Calculated properties

When the (001) surface of MoW2Si6 (C222, #21) (6.6-Å-thick slab) is calculated with DFT (LDA) (remark: doubtful: it includes the strain energy of another functional's geometry), the surface energy γ is 2.51 J m-2.
When neutral interstitial B in Al12W (Im-3, #204) (26-atom supercell, Al-rich conditions) is calculated with DFT (PBEsol) (remark: doubtful: it includes the strain energy of another functional's geometry), the E_form is 0.83 eV.